Compound, Case, Theory, Remark, Result
CuInP2S6 monolayer (CuInP2S6-type), "relaxed from a polar start, dipole pointing up", DFT (PBEsol), not checked against measurements; another form is lower than the polar one, unit cell length a 6.048 Å; height difference h between the uppermost and lowermost atomic planes 3.36 Å; out-of-plane polarization P_2D (positive upward) 3.680 pC/m; V(top vacuum) − V(bottom vacuum) 0.416 V
2D Ga2S3 monolayer of the α-In2Se3 structure type, "relaxed from a polar start, fourfold metal below and sixfold above", DFT (PBEsol), not checked against measurements, unit cell length a 3.587 Å; height difference h between the uppermost and lowermost atomic planes 5.91 Å; height of the middle anion above the metals' mean 0.335 Å; out-of-plane polarization P_2D (positive upward) -13.09 pC/m; V(top vacuum) − V(bottom vacuum) -1.478 V
3-layer stack of InSe in AbbA CaaC AbbA stacking, "sites labeled bottom to top, uppercase for anions and lowercase for cations", DFT-LDA, not checked against measurements, unit-cell parameter frozen at the single-layer value 3.951 Å; potential step (top vacuum minus bottom vacuum) 0.0 mV; out-of-plane polarization P_2D (positive upward) 0.000 pC/m
an antiparallel bilayer of SnS2 sliding from AbC AcB to AbC BaC stacking, "at +4% biaxial strain, sites lettered from the bottom, anions in capitals", r2SCAN+rVV10, not checked against measurements, lattice constant (fixed at the monolayer value under this strain) 3.801 Å; change in electrostatic potential difference across the slab (vacuum above minus vacuum below) -34.3 mV; switchable 2D polarization (half the absolute change in out-of-plane dipole moment per unit area) 0.152 pC/m; interlayer binding energy per unit area 15.19 meV/Å²; E_barrier for interlayer sliding 21.65 meV per unit cell; E_barrier/A for interlayer sliding 1.730 meV/Å²